Simulation summary

rhombohedral TlAg2RhF6 (R-3) by r2SCAN -> volume 15.6 Å³ per atom
tetragonal ScOBr (P4/nmm) by r2SCAN -> density 4.16 g/cm³, formation energy with respect to competing phases 51 meV/atom, cohesive energy per atom 5.74 eV per atom
orthorhombic BPN2 (Pmn2_1), temperature: 300, bands: hse06, carriers: holes, doping: 19 by AMSET (r²SCAN's bands fitted to HSE06's, with spin-orbit coupling) -> μ_h (AMSET, 300 K) 1004 cm2/V·s, AMSET-calculated p-type mobility at 300 K along the axis with the second-highest mobility 1020 cm2/V·s, relative contribution of polar optical phonons to hole scattering in the pure crystal at 300 K 75 %, polar optical phonon scattering rate of holes in the pure crystal at 300 K 3.1 per ps, hole drift mobility μ computed using AMSET at a carrier density of 10¹⁹ cm⁻³ and 300 K 121 cm2/V·s, σ (p = 10¹⁹ cm⁻³, 300 K, AMSET) 195 S/cm
monoclinic NaGeSbO5 (C2/c) by r2SCAN -> largest principal effective mass of holes 5.53 mₑ, separation ΔE between the top valence band and the next lower band at the hole band edge 0.39 eV, minimum vertical separation between the two lowest conduction bands near the CBM 2.86 eV, minimum splitting between the top two valence bands near the VBM 0.24 eV
Cu2AgAu7AlO2 (P3m1) by r²SCAN+rVV10 -> ΔH_f -0.70 eV per atom
trigonal MgSb2O6 (P-31m) by a calculation of effective masses (r²SCAN on HSE06's structure, without spin-orbit coupling) -> avg. m_h* 3.86 mₑ, electron effective mass for density of states calculations 0.34 mₑ, electron effective mass in the lightest direction 0.32 mₑ, heaviest principal electron mass 0.41 mₑ, splitting between the lowest and next conduction bands at the conduction band minimum 3.47 eV, m*_DOS,h 10.19 mₑ
hexagonal CsAcHg4 (P6/mmm) by r2SCAN -> density 9.25 g/cm³, formation energy with respect to competing phases 8 meV/atom, cohesive energy per atom 1.43 eV per atom, DOS at E_F 0.62 per eV per atom
wurtzite BeO (P6_3mc) by r2SCAN -> density 3.03 g/cm³, formation energy with respect to competing phases -2964 meV/atom, cohesive energy per atom 6.30 eV per atom; vs experimental value: density = 3.01 g/cm³ (theoretical density), cohesive energy = 1183.1 kJ/mol (298 K, standard enthalpy of atomisation)
monoclinic TiSnO4 (P2/c), temperature: 300 by Boltzmann equation in PET-MAD, on a structure that the potential relaxed and DFT didn't -> average κ_L at 300 K (MLIP, BTE) 10.79 W/(m·K), κ_L along the highest-κ_L direction (BTE, MLIP, 300 K) 12.97 W/(m·K), lowest principal lattice thermal conductivity (LTC) at 300 K from a phonon BTE calculation with a machine learning potential (MLP) 8.53 W/(m·K), lattice thermal conductivity anisotropy ratio κ_max/κ_min at 300 K (BTE, machine-learned potential) 1.52, direction-averaged LTC in the isotopically pure limit at 300 K (MLP-based phonon BTE) 10.93 W/(m·K), phonon ⟨Γ/ω⟩ at 300 K (MLIP, BTE) 1.7 %
rhombohedral CsLuO2 (R3) by r2SCAN -> ion-clamped dielectric constant 2.86, frequency of the softest optical mode at the Brillouin-zone center 43 cm^-1, maximum phonon frequency ω_max at Γ (with NAC) 683 cm^-1
tetragonal ZrAsTe (P4/nmm) by r²SCAN+rVV10 -> integrated solar absorptance A_sol of an optically flat surface 48 %, −ε_1/ε_2 at 633 nm 0.00, optical reflectivity at a wavelength of 633 nm 51 %
monoclinic K2BrClF2 (Cm) by r²SCAN+rVV10 -> ΔH_f -1.97 eV per atom
orthorhombic KFe2AsSe (Amm2) by r2SCAN -> volume 21.6 Å³ per atom
orthorhombic TiO(SO4) (Cmc2_1) by r²SCAN+D4 (remark: without LO-TO splitting) -> top zone-centre optical mode 1215 cm^-1
cubic Ho3MgC (Pm-3m) by PBEsol, fully quasi-harmonic -> average linear CTE at 300 K from full quasi-harmonic PBEsol calculations 8.1 10⁻⁶/K
CaCd2In (Fm-3m) by r2SCAN -> integrated solar absorptance A_sol of an optically flat surface 26 %, −ε_1/ε_2 at 633 nm 0.91, optical reflectivity at a wavelength of 633 nm 71 %, visible light transmittance of a film 10 nm thick 23 %, ΔR between polarizations at 633 nm 0 points
monoclinic KNaRh2O4 (P2/m) by r2SCAN -> volume 11.8 Å³ per atom
tetragonal KLaF4 (P4/mmm) by r2SCAN -> mean linear thermal expansion coefficient at 300 K within the full quasi-harmonic approximation (r2SCAN) 23.4 10⁻⁶/K, fraction of the positive thermal expansion cancelled by negative-Grüneisen phonons at 300 K (r2SCAN) 0.0 %
GaSnO(BO3) (P1) by r²SCAN+rVV10 -> calculated bandgap 3.01 eV
tetragonal AuCl (P4_2/ncm), carriers: holes by full matrix elements in PBEsol, on HSE06's bands -> hole mobility μ_h (full matrix elements) 33 cm2/V·s
tetragonal LaOs2Si2 (I4/mmm) by r2SCAN -> total magnetic moment per atom 0.00 μB/atom
monoclinic Li3LuI6 (C2/m) by r²SCAN+rVV10 -> density 4.93 g/cm³, formation energy with respect to competing phases 16 meV/atom, cohesive energy per atom 3.24 eV per atom
tetragonal (NO)(BrF4) (I4cm) by HSE06 -> calculated smallest valence-to-conduction band separation at the same k-point 3.28 eV
orthorhombic Rb2Be2Si2O7 (Pnn2) by r2SCAN -> ε(0) 5.9
hexagonal KReP2 (P6_3/mmc) by r²SCAN+rVV10 -> calculated Kane energy at the minimum direct band gap 2.11 eV
monoclinic LuScW2N6 (Pc) by r²SCAN+rVV10 -> density 9.90 g/cm³, formation energy with respect to competing phases 28 meV/atom, cohesive energy per atom 6.63 eV per atom
triclinic Na3(NH2)2Br (P-1) by HSE06+D3 -> volume 12.9 Å³ per atom
orthorhombic TlVO3 (Pbcm) by r2SCAN -> volume 16.7 Å³ per atom
trigonal YAlI (P-3m1) by r²SCAN+rVV10 -> volume 29.9 Å³ per atom
orthorhombic CaNiAl2 (Cmcm) by r2SCAN -> lowest principal value of ρ_e-ph at 300 K from the r2SCAN functional 11.43 micro-ohm cm, ratio of the largest to the smallest principal resistivity calculated with r2SCAN 2.48, phonon contribution to the resistivity at 77 K (Ziman formula, r2SCAN meta-GGA) 1.85 micro-ohm cm, phonon-limited (1/ρ)(dρ/dT) at T = 300 K from r2SCAN 0.382 % per K, r2SCAN Drude scattering time τ at 300 K 14.7 fs, unscreened plasma frequency ω_p from the r²SCAN functional 4.67 eV
monoclinic La6Ge2I7 (C2/m) by r²SCAN+rVV10 -> spin polarization of the current (negative for minority spin) 0.0 %, root-mean-square band velocity at E_F 3.70 10⁵ m/s, ħω_p (minimum over directions) 0.72 eV, resistivity–mean free path product 60.8 10⁻¹⁶ Ω m², (ρλ)_min (best transport axis) 24.0 10⁻¹⁶ Ω m², ρλ along the worst axis 326.7 10⁻¹⁶ Ω m²
La3GeN (Pnma) by a learned potential, on a structure that the potential relaxed and DFT didn't -> MLIP-relaxed volume (no DFT relaxation) 25.03 Å³ per atom, MLIP formation energy (MLIP-relaxed structure, no DFT relaxation) -0.979 eV per atom, ΔE_MLIP vs. competing phases (MLIP-relaxed, not DFT-relaxed) 18 meV/atom